1. As₂S₃O₁₂ in P2₁/c, (102̄)-oriented surface, top layer O, then a half-occupied layer of O and O: r2SCAN+rVV10 surface energy per unit area 0.43 J m-2
2. diamond-cubic silicon, interstitial Ge (Geᵢ) diffusion, neutral charge state: r2SCAN barrier to long-range migration in three dimensions 0.45 eV
3. antimony sulfide in P1̄, (010)-oriented surface, top layer S, then S and Sb, from the bulk band edges: HSE06 electron affinity (EA) 4.18 eV
4. Y3Ga5O12 in Ia-3d, Ga vacancy, site 24d at 0.38 0 0.25: r2SCAN with HSE06 band edges ZPL energy for electron capture by the -2 charge state 2.65 eV, reorganization energy for electron capture by the q = -2 defect 1.21 eV, ⟨ħω⟩ (e⁻ capture, initial q = -2) 50 meV, lower-bound Huang-Rhys factor for capture of an electron by the defect with charge -2 24.2, classical CC-diagram barrier to nonradiative electron trapping by a defect of charge -2 0.43 eV, luminescence peak if a centre of charge -2 captures an electron radiatively 1.44 eV
5. α-Al2O3 in R-3c, Ga on Al's site next to N on O's site: PBE0 triple donor level (2+/3+) above Ev 1.35 eV, double donor level (+/2+) above Ev 1.57 eV, donor level (0/+) above Ev 1.68 eV, acceptor level (-/0) above Ev 3.10 eV
6. sillenite Bi₁₂GeO₂₀, Geᵢ: DD-RSH-CAM (remark: further charges may be stable) transition level (2+/4+) above Ev 2.14 eV, transition level (2+/4+) below Ec 2.13 eV, transition level (0/2+) above Ev 3.86 eV, transition level (0/2+) below Ec 0.41 eV, transition level (2-/0) above Ev 4.04 eV, transition level (2-/0) below Ec 0.23 eV
7. AgCu₂NbSe₄ in P4̄2m, Seᵢ: r2SCAN+rVV10 with HSE06 band edges ZPL energy for electron capture by the +1 charge state 1.65 eV, reorganization energy for electron capture by the q = +1 defect 0.09 eV, luminescence peak if a centre of charge +1 captures an electron radiatively 1.57 eV, PL band width W(300 K) for electron capture by the +1 state 0.16 eV
8. BaSi₄O₉ in P321, V_O, Wyckoff site 6g, x = 0.11, y = 0.79, z = 0.33, growth conditions minimizing the defect's E_form: r2SCAN with HSE06 band edges midgap formation energy 1.02 eV